1. Ba4In7AlTe16 in Pm: r²SCAN+rVV10 ρ_calc 5.40 g/cm^3, cohesive energy per atom 3.51 eV atom⁻¹
2. Ti2Sb3S4 in P-1: r²SCAN+D4 average volume per atom 24.1 Å³/atom
3. sodium hexafluoroscandate(11-1) surface in P21/c: r²SCAN+rVV10 specific surface energy 0.61 J/m²
4. HfNi4Zn in F-43m, (111) surface, no spin: r2SCAN meta-GGA specific surface energy 2.15 J/m²